Computed values

DFT (PBE) gives trigonal GaAlN2 (11-20) (space group P3m1) (6.3-Å-thick slab) an ionization potential of 5.85 eV.